At the r²SCAN level, Hg9Rh4Sm11 (space group Cmmm) shows a width of the hyperbolic range of photon energy of 0.00 eV, a chroma C* of 2, a lightness L* of 77, a redness a* of 0.00, a yellowness b* of 2 and a least plasma energy over polarisations of 1.80 eV.

At the r2SCAN+U level, NiMgO2 (space group R-3m) (temperature: 300) (remark: without scattering by spins) shows a lattice thermal conductivity in its best direction at 300 K by the Boltzmann equation in r2SCAN+U of 26.82 W/(m K), a mean lattice thermal conductivity with one isotope of each element at 300 K by the Boltzmann equation in r2SCAN+U of 26.68 W/(m K), a lattice thermal conductivity along a at 300 K by the Boltzmann equation in r2SCAN+U of 26.82 W/(m K), a lattice thermal conductivity along b at 300 K by the Boltzmann equation in r2SCAN+U of 26.82 W/(m K) and a lattice thermal conductivity along c at 300 K by the Boltzmann equation in r2SCAN+U of 21.83 W/(m K).

According to GGA-PBEsol, Ca4La3Mg5Ag6Au5Te7 (space group P4mm) has a volume of 24.2 Å³/atom.

According to r²SCAN, Sn2PdRhLa (space group P21/m) has a volume of 22.4 Å³/atom.

According to r²SCAN, ZnNaSb (space group Pnma) has a bulk modulus of 43 GPa.

Experiment gives LiCl (Fm-3m) a band gap of 9.5 eV (approximate, exciton absorption not clearly separated, optical absorption). At the HSE level, LiCl (space group F-43m) shows a computed band gap of 7.38 eV.

According to rev-vdW-DF2, SOF7B (space group P3m1) has a density of 1.68 g/cm³ and an energy above competing phases of 124 meV/atom.

At the r²SCAN level, the (100) surface of TaON (space group Pca21) shows a surface energy of 1.65 J/m2.